First-principles data

r²SCAN+rVV10 run on RuCpEt(CO)2 adsorbed on Si(100)-(2×1), with one Cl on each dimer atom, intact molecule, surface coverage 0.85 nm^-2 finished: closest nonbonded contact between adsorbate H and surface Cl = 2.79 angstrom
HSE06 hybrid DFT run on monoclinic Ga2O3, rhenium substituting for gallium, most stable geometry for each charge state (remark: the supercell may bias an open shell's anisotropy; not checked against measurements) finished: gradient of formation energy against tensile biaxial strain, (001) plane, charge +1, p-type limit (EF at VBM) = -79 meV/%, rate of change of formation energy with axial tensile strain, stress applied along [100] only, charge +1, electron chemical potential at the valence band maximum = -9 meV/%
a collision-limit estimate on ωB97M(2)//PBE0-D3(BJ) run on the gas-phase reaction MoCl5(hmds) → MoCl5 + hmds, hmds: bis(trimethylsilyl)amido (remark: not checked against measurements; far from the other functionals) finished: log10 of an upper bound on the high-pressure rate constant in s⁻¹ at 200 °C = 1.8, log10 of an upper bound on the high-pressure rate constant in s⁻¹ at 300 °C = 5.2, log10 of an upper bound on the high-pressure rate constant in s⁻¹ at 400 °C = 7.7
rev-vdW-DF2 run on Mo8P5 [Pm] finished: shortest Mo-Mo interatomic distance = 2.889 angstrom, d_min(Mo-P) = 2.353 angstrom, shortest P-P interatomic distance = 3.174 angstrom
r²SCAN molecular dynamics run on C [Fd-3m], C recoil, single 32.6 eV recoil event, 4 C nearest neighbours, 184-atom supercell at 0 K, initial velocity ~3° from [100] and 52° from the vector to one of those neighbours, aimed to miss the C atom 3.5 Å ahead by 0.2 Å finished: time of maximum potential energy = 29.1 fs, PKA displacement at the potential energy maximum = 2.37 angstrom, C–C distance of closest approach in the simulation cell = 1.11 angstrom
r2SCAN meta-GGA run on ZrO2 in the polar orthorhombic Pca2_1 phase, (001) thin film under -1% epitaxial strain, equal biaxial, single-domain, Cartesian 1 along the longest lattice vector, 3 along +P with fluorite as the zero of polarization (remark: not checked against measurements) finished: piezoelectric tensor component e33 = -1.14 C m⁻², piezoelectric tensor component e31 = -1.42 C m⁻², piezoelectric tensor component e32 = -1.87 C m⁻², piezoelectric tensor component e15 = -0.19 C m⁻², piezoelectric tensor component e24 = 0.80 C m⁻²
rev-vdW-DF2 run on Al(CH3)3 on a clean NiAl(110) slab, intact molecule, surface coverage 1.08 nm^-2 (remark: the same calculation in r2SCAN+rVV10 missed its lab check) finished: adsorption energy with respect to half a free trimethylaluminium dimer = -0.46 eV
ωB97M-V/C-PCM//B3LYP-D4 run on GeH3–SiH3 + H2O (aqueous Ge–Si cleavage, SiGe cluster model), direct mechanism in pure water, no adduct, 3 extra explicit H2O (remark: this method missed its lab check) finished: Gibbs energy change ΔG for forming the prereaction complex from the separated reactants at 25 °C = 31.7 kJ mol⁻¹, G(TS1) − G(separated reactants) for Ge-O formation and Ge-Si cleavage at 25 °C = 210.5 kJ mol⁻¹, relative free energy of the post-cleavage intermediate carrying a new group on its center (25 °C, sum of isolated reactants set to zero) = 195.1 kJ mol⁻¹, Gibbs free energy change from the separated reactants to the product complex at 25 °C = 20.9 kJ mol⁻¹